Ag2NaSbS4(100) surface (I-42m, tetragonal), 6.1 Å slab by LDA => ionization potential (IP) 5.41 eV
Zn2SSe (P63mc), (10-10) surface, 10.3 Å film by HSE06@PBE => ionization potential (IP) 6.28 eV